According to DFT (PBEsol), N on O's site in a stack of monoclinic HfO2(001) between Ti3AlC(001) electrodes (N = 7.5×10¹³ cm⁻², 1.7 Å from the electrode's outermost plane at interface 1, site with 2 Hf and 1 Ti bonds) (remark: one site in one model; the defect moves or rebonds away from this site) has a Bader charge transfer from defect to electrode, in electrons gained by the electrode of -0.82 and a q_B(N), the net Bader charge of -1.93 e.
At the DFT (PBEsol) level, Mg-Hf co-doped wurtzite GaN with 16.7% Mg and 16.7% Hf on the cation sites (cell and ions relaxed to zero stress, one Ga32Mg8Hf8N48 SQS cell, single ferroelectric domain) (remark: not checked against measurements) shows an elastic modulus C11 of 271 GPa, an elastic modulus C12 of 126 GPa, an elastic modulus C13 of 108 GPa, an elastic modulus C33 of 239 GPa and an elastic modulus C44 of 74 GPa.
According to scalar-relativistic r²SCAN, a single gas-phase pair of neutral C and Re atoms (most stable electronic state found within the spin-unrestricted approach) has a N_α − N_β at R = 1.2 Å of 3, a N_α − N_β at R = 1.3 Å of 3, a N_α − N_β at R = 1.4 Å of 3 and a N_α − N_β at R = 1.5 Å of 3.
According to r²SCAN+rVV10 with HSE06 band edges, Zr_Al in cubic AlSb (remark: spin-orbit coupling matters here, and is left out; less sure for a partly filled d or f shell; this method missed its lab check) has a (0/+1) CTL above the VBM of 0.94 eV, a (0/+1) CTL below the CBM of 0.81 eV, a (-1/0) CTL above the VBM of 1.30 eV and a (-1/0) CTL below the CBM of 0.45 eV.
According to hybrid DFT (HSE06), near-interface H interstitial in Al2O3/Si(001) (0.2 Å into the Si from interface 2, the lower (001) face of Si against Al2O3, bonded to 1 O at charge +1, bonded to 1 Si at charge -1) (remark: one site in one model; a metastable level; this method missed its lab check) has a thermodynamic transition level ε(0/-1) relative to the Si valence band maximum of 0.01 eV, an E_CBM(Si) − ε(0/-1) of 1.12 eV, a (0/-1) charge transition level above the VBM of amorphous Al2O3 of 3.44 eV and an E_c − E(0/-1), amorphous Al2O3 of 2.00 eV.
According to ωB97M-V//r²SCAN+rVV10, the reaction O-H* + HfCp2Me2 → O-Hf(C5H5)Me2* + CpH (HfCp2Me2 = bis(cyclopentadienyl)dimethylhafnium) at a full inhibitor layer of acetic acid (bound by AcOH + OH* → C2H3O2* + H2O; 6.7 per nm²), less one molecule per cell, on amorphous HfO2 film surface with an areal OH density of 6.7/nm² (supercell area of 1.19 nm²) (remark: not checked against measurements; a surface atom is drawn up, over an unknown barrier; one patch of a glass that a learned potential made) has a reaction energy with the products still adsorbed, referenced to the separated reactants of -0.66 eV and a ΔE_rxn (separated reactants → separated products) of -0.28 eV.
At the rev-vdW-DF2 level, hcp Zr shows a top of the phonon spectrum, neglecting LO/TO splitting of 201 1/cm, an E_ZPE of 0.023 eV per atom and a lattice vibrational entropy at T = 298 K per mol of formula units of 39.3 J/(mol K).
At the ωB97M-V//ωB97X-D3(BJ) level, gaseous ZrCpCl (name: chloro(cyclopentadienyl)zirconium) (remark: a ground state's spin is unsure) shows an E(anion//anion) − E(anion//neutral) of -0.06 eV.
At the r²SCAN+rVV10 on rev-vdW-DF2 geometries level, an ordered monolayer of the carboxylic acid C7H6O2 (R-COOH → RCOO* + ½ H2, R = phenyl) on bare Cu(100) surface (remark: this kind of calculation missed its lab check) shows a packing density with the lowest energy per molecule among 3.94, 4.51 and 5.26 of 3.94 molecules/nm².
According to hybrid DFT (HSE06), Na adatom on free-standing monolayer h-BN (remark: the conduction band edge is a weakly bound state; such values missed their lab check) has a (0/+1) CTL below the CBM of 2.95 eV.
According to DFT (PBEsol), the band of the umbrella of NH3 bonded to Al (3 modes per cell) on AlN(0001) with NH3 on one quarter of the topmost Al atoms and NH2 on all the others (simulation cell of 1.0 nm²) (remark: the slab has an unscreened polarization field) has an intensity-weighted average harmonic wavenumber of 1220 1/cm.
At the HSE06 on r²SCAN geometries level, an O atom (bonded to 2 Ga and 2 Zn; to 1 Ga and 2 Zn without the defect; 2.84 Å from the defect) at interstitial H (charge -1; as H on metal; nearest metals Ga at 1.5 Å, Zn at 2.2 Å, Zn at 2.3 Å, Zn at 2.9 Å and Zn at 3.4 Å) in non-crystalline Ga-Zn oxide of metal composition Ga:Zn = 1:2 (remark: such values missed their lab check; a learned potential made the glass; usually not the lowest form at this charge) shows a C_Q(¹⁷O) of 3.13 MHz.
According to PBEsol + SOC + Landauer transport, a twin boundary on the (21-31) plane of hcp Re (remark: the same calculation in r2SCAN missed its lab check) has a specific resistance (resistance × area) of 1.79 fΩ m², a ⟨R⟩, average electron reflection probability of 63.2 % and a Landauer conductance per unit area of 0.3526 ×10¹⁵ S/m².
According to DFT (r2SCAN), the 14 non-hydroxyl O atoms (those within 4 Å of the defect) at interstitial H (charge +1; as a hydroxyl; nearest metals Ga at 2.3 Å, Zn at 2.5 Å, Zn at 2.6 Å, Ga at 2.6 Å and Zn at 2.8 Å) in amorphous InGaZnO4 generated with a cooling rate of 270 K/ps (remark: not checked against measurements; a learned potential made the glass; includes a lasting rearrangement of the glass; without the cell's charged background, about 0.2 eV higher per unit of positive charge) has an average O 1s XPS binding-energy shift (initial-state approximation, referenced to the same atoms without the defect) of 0.09 eV.
At the r²SCAN-D4/SMD//B3LYP-D4 with no outer waters level, the aqueous conversion of [SnCl3(OH)(H2O)2] (octahedral, singlet) to [SnCl3(OH)(H2O)] (trigonal bipyramidal, singlet) (balanced by liquid water) (remark: not checked against measurements) shows a standard Gibbs free energy change at 25 °C of 22.4 kJ/mol.
According to r²SCAN+rVV10, single Ga atom on freestanding 1H-MoS2 monolayer with two adjacent S vacancies in the top S layer (at the site where it settles coming from above) has a q_Bader(Ga) of 0.44 e, a Hirshfeld spin population of Ga, N↑ − N↓ of 0.03 μ_B, a total magnetic moment of 1 μ_B and a shortest Ga–Mo interatomic distance of 3.12 Å.